DFT results

formula	symmetry	system	theory	calculated minimum direct band gap [eV]
trigonal Pb2CdSeTe2(11-20)	No. 156	8.7 Å film	HISS	1.992
monoclinic InSeO3F	No. 11	-	TM	3.769